Simulation summary

Formula & Space group & System & Method & Remark & Surface energy [J/m²] \\
\hline
Ta2Nb3Mo2(10-14) slab & R-3m, No. 166 & - & r²SCAN & - & 2.83 \\
Ta4VSi3(110) slab & I4/mcm, No. 140 & - & r²SCAN & - & 2.63 \\
BaLa4Ag5(110) slab & P4/mmm, No. 123 & - & r²SCAN & - & 0.76 \\
D022 TaAl3(101) slab & - & - & r²SCAN & - & 2.04 \\
HfZr2N4(101) slab & Pnma, No. 62 & - & r²SCAN & - & 1.70 \\
Cs3Mo2Cl9 & P63/mmc & (0001) surface & r2SCAN+U+rVV10 & - & 0.18 \\
PtSnO4 & I41md & (310) surface & r²SCAN & may be polar & 1.78 \\
full-Heusler Co2MnSi(210) slab & - & - & r²SCAN & - & 2.65 \\
LiSrP(10-11) slab & P63/mmc, No. 194 & - & r2SCAN+rVV10 & - & 0.86 \\
CaBiTaO5(011) slab & P21/c, No. 14 & - & r²SCAN & - & 0.77 \\
In4BiTe2(301) slab & I41/amd, No. 141 & - & r2SCAN+rVV10 & perhaps lowered by a distortion & 0.38 \\
Y5Si3 & P63/mcm & (10-12) surface & r2SCAN+rVV10 & - & 1.34 \\
Pd5Pt5In2 & C2/m & (001) surface & r²SCAN & - & 1.69 \\
La3Zn2Ga9(011) slab & Immm, No. 71 & - & r²SCAN & - & 0.94 \\
ordered MgGeAs1.5P0.5(310) slab & C2, No. 5 & - & r²SCAN & - & 0.77 \\
Fe2MnSi(111) slab & Fm-3m, No. 225 & - & r²SCAN & - & 2.40 \\
Cr5B3(211) slab & I4/mcm, No. 140 & NM calculation & r²SCAN & - & 3.84 \\
YbAgS2(101) slab & I41/amd, No. 141 & - & r2SCAN+rVV10 & - & 0.73 \\
Zn2SnS4(110) slab & I-4, No. 82 & - & r²SCAN & - & 0.74 \\
C40 TaSi2 & P6222 & (10-12) surface & r²SCAN & - & 2.27 \\
Ba2CuScO4 & P4/mmm & (110) surface & r2SCAN+U+rVV10 & - & 1.06 \\
AgSn2Sb3(021) slab & Cc, No. 9 & - & r2SCAN+rVV10 & - & 0.54 \\
Sr3Rh4Sn4(321) slab & I-43m, No. 217 & - & r²SCAN & - & 1.09 \\
Ba3CuGa2(130) slab & C2/c, No. 15 & - & r²SCAN & - & 0.52 \\
CaNi4Sn2(310) slab & I4/mcm, No. 140 & NM calculation & r²SCAN & - & 1.19 \\
Se2O5(100) slab & P21/c, No. 14 & - & r2SCAN+rVV10 & - & 0.13 \\
Ca2Rh3Al5(010) slab & Ibam, No. 72 & - & r²SCAN & - & 1.17 \\
NdVO3(11-2) slab & P21/m, No. 11 & - & r2SCAN+U & - & 1.40 \\
B2 YCu(110) slab & - & - & r2SCAN+rVV10 & - & 1.33 \\
Mg2ZnO3(001) slab & Immm, No. 71 & - & r²SCAN & - & 1.01 \\
NbNi & R-3m & (0001) surface & r²SCAN & - & 2.30 \\
Sn3SbSe6(001) slab & P21/m, No. 11 & - & r2SCAN+rVV10 & - & 0.19 \\